Calculations on tetragonal V<sub>3</sub>Tc<sub>3</sub>MnRu [#99] with r2SCAN+rVV10 yield a maximum local magnetic moment of 3.46 Bohr magnetons, a net magnetization of 0.36 T, an absolute DOS spin polarization at E<sub>F</sub> of 62 % and an energy advantage of parallel spin alignment over the best alternative arrangement of 27 meV per magnetic atom.
With r2SCAN+rVV10, we obtain for orthorhombic Gd<sub>3</sub>O<sub>4</sub> [#62] a maximum local magnetic moment of 6.98 Bohr magnetons, a net magnetization of 0.00 T and an energy advantage of parallel spin alignment over the best alternative arrangement of -35 meV per magnetic atom.
With r2SCAN+rVV10, we obtain for NbTeF2 [P4/mmm] (remark: the magnetic order is undecided) a maximum local magnetic moment of 0.63 Bohr magnetons, a net magnetization of 0.14 T, an absolute DOS spin polarization at E<sub>F</sub> of 5 % and an energy advantage of parallel spin alignment over the best alternative arrangement of 0.0 meV per magnetic atom.
With r2SCAN+rVV10, we obtain for monoclinic AuIrO<sub>4</sub> [#12] (remark: the magnetic order is undecided) a maximum local magnetic moment of 0.26 Bohr magnetons, a net magnetization of 0.05 T, an absolute DOS spin polarization at E<sub>F</sub> of 16 % and an energy advantage of parallel spin alignment over the best alternative arrangement of 2 meV per magnetic atom.
With DFT (r2SCAN), we obtain for hexagonal Sc<sub>2</sub>B [#194] (remark: the magnetic order is undecided) a maximum local magnetic moment of 0.44 Bohr magnetons, a net magnetization of 0.11 T, an absolute DOS spin polarization at E<sub>F</sub> of 10 % and an energy advantage of parallel spin alignment over the best alternative arrangement of 3 meV per magnetic atom.
Calculations on cubic Sc<sub>4</sub>MnRh<sub>6</sub>Si<sub>6</sub> [#229] with DFT (r2SCAN) yield a maximum local magnetic moment of 3.46 Bohr magnetons, a net magnetization of 0.00 T, an absolute DOS spin polarization at E<sub>F</sub> of 0.00 % and an energy advantage of parallel spin alignment over the best alternative arrangement of -38 meV per magnetic atom.
With hybrid DFT (HSE06), we obtain for marcasite lithium superoxide a maximum local magnetic moment of 0.29 Bohr magnetons, a net magnetization of 0.00 T and an energy advantage of parallel spin alignment over the best alternative arrangement of -26 meV per magnetic atom.
Calculations on orthorhombic VSbP [#51] with r2SCAN+rVV10 (remark: the magnetic order is undecided) yield a maximum local magnetic moment of 1.27 Bohr magnetons, a net magnetization of 0.11 T and an absolute DOS spin polarization at E<sub>F</sub> of 21 %.